Relaxed structures from a DFT study of Si on La's site next to Y on La's site in La2O3 (P-3m1)

They can include metastable forms, forms that only their symmetry keeps from distorting, and reference structures, such as a clean host or a free molecule. Many lattices were held, and may come from another functional. Learned potentials proposed many of the starting structures, and made any amorphous part.

A supercell with the defect (26 La, 42 O, 1 Si and 1 Y atoms, charge +1), relaxed in r2SCAN:
70
Lattice="9.8381 -3.408 0 1.9676 -10.224 -6.127 -1.9676 10.224 -6.127" pbc="T T T"
La 1.92 -1.131 -10.848
La 7.819 -4.56 -10.687
La 5.926 -1.15 -10.712
O 1.959 1.152 -10.227
O 9.814 -5.749 -10.08
O 3.912 -2.29 -10.143
O 6.007 1.194 -10.087
O 7.921 -2.26 -9.997
O 1.928 -1.128 -8.445
O 3.943 2.256 -8.373
O 9.887 -8.021 -8.254
O 3.931 -4.519 -8.341
O 5.89 -1.104 -8.257
O 0.011 2.339 -8.284
O 7.87 2.413 -8.298
O 7.788 -4.553 -8.164
La 1.965 1.116 -7.753
La 9.833 -5.703 -7.693
La 3.887 -2.237 -7.706
La 7.866 -2.243 -7.656
La 5.944 1.203 -7.692
La -0.015 4.636 -7.675
La 3.957 4.55 -7.7
La 7.87 -9.176 -7.599
La 2.056 -5.785 -7.646
La 5.787 -5.77 -7.592
O 10.002 -10.376 -6.287
O 7.801 -6.917 -6.193
O 0.172 -0.007 -6.158
O -0.018 6.94 -6.214
O 6.35 -10.337 -6.053
O 1.977 -3.15 -6.124
O 3.728 -0.052 -6.149
O 7.889 0.061 -6.111
O 2.006 3.328 -6.08
O 5.781 3.347 -6.121
O 4.006 6.755 -6.077
O 3.874 -6.376 -6.036
O 5.832 -3.304 -5.971
O 7.469 6.606 -6.033
Y 1.983 -1.154 -4.879
La 3.921 2.247 -4.751
La 0.036 2.254 -4.789
La 5.936 -7.973 -4.693
La 1.97 -7.909 -4.652
La 9.871 -7.812 -4.589
La 3.95 -4.453 -4.584
La 7.889 -4.504 -4.646
La 5.868 -1.166 -4.597
La 7.851 2.218 -4.574
La 2.001 5.664 -4.622
O 5.949 -5.67 -3.997
O 7.975 -2.225 -3.978
O 1.97 0.945 -3.965
O 0.021 4.441 -3.951
O 1.909 -5.607 -3.947
O 10.015 -5.515 -3.944
O 5.824 1.155 -3.896
O 3.728 -2.067 -3.845
O 3.874 4.388 -3.849
O 7.881 -4.562 -2.273
Si 1.975 1.098 -2.3
O 5.961 -1.219 -2.215
O 3.958 -4.472 -2.128
O 0.572 1.956 -2.063
O 3.365 1.955 -2.027
O 1.967 -0.443 -1.739
La 9.885 -5.514 -1.503
La 7.966 -2.334 -1.481
La 3.929 -2.131 -1.473

A supercell with the defect (26 La, 42 O, 1 Si and 1 Y atoms, charge +1), relaxed in HSE06:
70
Lattice="9.8381 -3.408 0 1.9676 -10.224 -6.127 -1.9676 10.224 -6.127" pbc="T T T"
La 1.899 -1.14 -10.829
La 7.814 -4.558 -10.682
La 5.914 -1.165 -10.7
O 1.95 1.153 -10.236
O 9.804 -5.764 -10.075
O 3.898 -2.283 -10.133
O 6.016 1.185 -10.085
O 7.926 -2.258 -10
O 1.911 -1.125 -8.448
O 3.943 2.242 -8.383
O 9.889 -8.026 -8.253
O 3.943 -4.507 -8.337
O 5.887 -1.112 -8.255
O 0.009 2.358 -8.289
O 7.865 2.417 -8.299
O 7.786 -4.547 -8.161
La 1.957 1.118 -7.759
La 2.065 -5.787 -7.659
La 9.826 -5.708 -7.7
La 3.87 -2.225 -7.711
La 7.874 -2.239 -7.67
La 5.946 1.201 -7.701
La 3.953 4.533 -7.707
La -0.016 4.655 -7.683
La 7.881 -9.192 -7.597
La 5.787 -5.778 -7.599
O 10.048 -10.405 -6.303
O -0.013 6.991 -6.257
O 7.779 -6.946 -6.209
O 3.698 -0.061 -6.16
O 0.162 0.025 -6.169
O 6.382 -10.345 -6.059
O 1.955 -3.116 -6.133
O 7.895 0.069 -6.107
O 2.02 3.321 -6.077
O 5.737 3.303 -6.116
O 7.45 6.566 -6.051
O 3.854 -6.342 -6.049
O 3.995 6.727 -6.027
O 5.848 -3.297 -5.92
Y 1.989 -1.15 -4.887
La 0.039 2.26 -4.79
La 5.948 -7.986 -4.676
La 3.925 2.249 -4.746
La 1.966 -7.883 -4.632
La 9.87 -7.797 -4.571
La 3.962 -4.456 -4.578
La 7.875 -4.488 -4.628
La 5.875 -1.181 -4.575
La 7.837 2.199 -4.553
La 2.021 5.665 -4.603
O 5.946 -5.684 -3.996
O 10.006 -5.509 -3.952
O 7.985 -2.222 -3.962
O 1.967 0.953 -3.981
O 0.026 4.454 -3.959
O 1.905 -5.587 -3.941
O 5.825 1.142 -3.881
O 3.724 -2.068 -3.847
O 3.877 4.385 -3.836
O 7.866 -4.567 -2.272
Si 1.97 1.104 -2.32
O 5.966 -1.24 -2.208
O 3.964 -4.477 -2.131
O 0.569 1.96 -2.087
O 3.355 1.959 -2.043
O 1.964 -0.436 -1.764
La 9.891 -5.502 -1.519
La 7.976 -2.34 -1.48
La 3.918 -2.128 -1.483

A supercell with the defect (26 La, 42 O, 1 Si and 1 Y atoms, charge +1), relaxed in PBEsol:
70
Lattice="9.8381 -3.408 0 1.9676 -10.224 -6.127 -1.9676 10.224 -6.127" pbc="T T T"
La 1.894 -1.147 -10.83
La 7.809 -4.556 -10.683
La 5.914 -1.174 -10.699
O 1.952 1.151 -10.236
O 9.8 -5.761 -10.073
O 3.893 -2.283 -10.131
O 6.013 1.178 -10.076
O 7.933 -2.254 -9.997
O 1.908 -1.131 -8.454
O 3.946 2.242 -8.385
O 9.887 -8.023 -8.26
O 3.947 -4.511 -8.342
O 5.89 -1.12 -8.252
O 0.014 2.363 -8.299
O 7.859 2.418 -8.306
O 7.782 -4.548 -8.162
La 1.959 1.112 -7.758
La 2.062 -5.784 -7.657
La 9.822 -5.706 -7.696
La 3.865 -2.225 -7.71
La 7.886 -2.238 -7.668
La 5.945 1.194 -7.697
La 3.954 4.531 -7.705
La -0.021 4.66 -7.68
La 7.885 -9.195 -7.596
La 5.785 -5.783 -7.597
O 10.041 -10.399 -6.314
O -0.025 6.996 -6.262
O 7.785 -6.951 -6.193
O 3.686 -0.066 -6.179
O 0.164 0.03 -6.183
O 6.394 -10.353 -6.072
O 3.851 -6.335 -6.053
O 1.965 -3.112 -6.138
O 7.913 0.074 -6.117
O 2.024 3.316 -6.068
O 5.733 3.31 -6.121
O 7.444 6.56 -6.06
O 3.995 6.732 -6.006
O 5.85 -3.308 -5.898
Y 1.985 -1.154 -4.885
La 3.925 2.249 -4.75
La 0.042 2.266 -4.796
La 5.956 -7.987 -4.673
La 1.968 -7.876 -4.628
La 9.861 -7.795 -4.572
La 3.963 -4.453 -4.576
La 7.865 -4.487 -4.631
La 5.877 -1.188 -4.575
La 7.839 2.2 -4.555
La 2.025 5.663 -4.604
O 5.943 -5.691 -3.989
O 9.997 -5.509 -3.954
O 7.986 -2.219 -3.964
O 1.969 0.955 -3.993
O 0.027 4.458 -3.957
O 1.904 -5.583 -3.937
O 5.83 1.135 -3.888
O 3.73 -2.068 -3.848
O 3.878 4.385 -3.837
O 7.86 -4.56 -2.277
Si 1.974 1.106 -2.318
O 5.966 -1.242 -2.212
O 3.965 -4.473 -2.127
O 0.559 1.969 -2.086
O 3.372 1.969 -2.041
O 1.966 -0.45 -1.761
La 9.885 -5.502 -1.517
La 7.982 -2.334 -1.483
La 3.916 -2.126 -1.479

A supercell with the defect (26 La, 42 O, 1 Si and 1 Y atoms, charge +1), relaxed in RPBE:
70
Lattice="9.8381 -3.408 0 1.9676 -10.224 -6.127 -1.9676 10.224 -6.127" pbc="T T T"
La 1.917 -1.134 -10.851
La 7.815 -4.558 -10.691
La 5.925 -1.152 -10.712
O 1.958 1.15 -10.245
O 9.81 -5.752 -10.084
O 3.908 -2.289 -10.146
O 6.01 1.192 -10.089
O 7.924 -2.257 -10.002
O 1.924 -1.127 -8.445
O 3.94 2.252 -8.378
O 9.888 -8.02 -8.253
O 3.938 -4.514 -8.337
O 5.891 -1.106 -8.255
O 0.014 2.344 -8.29
O 7.868 2.413 -8.296
O 7.786 -4.55 -8.162
O 5.346 -8.262 -8.132
La 1.963 1.117 -7.757
La 9.827 -5.704 -7.696
La 3.886 -2.234 -7.707
La 7.872 -2.241 -7.659
La 5.942 1.202 -7.692
La 3.957 4.545 -7.702
La -0.015 4.64 -7.676
La 7.876 -9.178 -7.597
La 2.057 -5.777 -7.642
La 5.79 -5.771 -7.591
O 10.007 -10.375 -6.29
O 7.805 -6.921 -6.198
O 3.732 -0.05 -6.155
O 0.161 0.005 -6.165
O -0.018 6.939 -6.219
O 6.357 -10.335 -6.054
O 1.977 -3.153 -6.131
O 7.892 0.063 -6.112
O 2.008 3.326 -6.078
O 5.773 3.341 -6.127
O 4 6.744 -6.067
O 3.871 -6.375 -6.037
O 5.834 -3.298 -5.959
O 7.466 6.601 -6.039
Y 1.985 -1.159 -4.885
La 3.924 2.247 -4.754
La 0.039 2.259 -4.789
La 5.938 -7.978 -4.699
La 1.971 -7.903 -4.658
La 9.869 -7.81 -4.591
La 3.954 -4.455 -4.586
La 7.888 -4.498 -4.647
La 5.87 -1.169 -4.597
La 7.852 2.214 -4.576
La 2.005 5.663 -4.623
O 5.952 -5.675 -4.003
O 1.908 -5.603 -3.952
O 7.98 -2.22 -3.975
O 1.971 0.945 -3.963
O 0.023 4.445 -3.95
O 10.014 -5.514 -3.946
O 5.825 1.153 -3.896
O 3.725 -2.069 -3.843
O 3.877 4.385 -3.847
O 7.877 -4.562 -2.273
Si 1.977 1.101 -2.283
O 5.963 -1.226 -2.213
O 3.961 -4.475 -2.129
O 0.563 1.963 -2.044
O 1.971 -0.453 -1.716
La 9.882 -5.516 -1.503
La 7.97 -2.333 -1.48
La 3.931 -2.136 -1.472
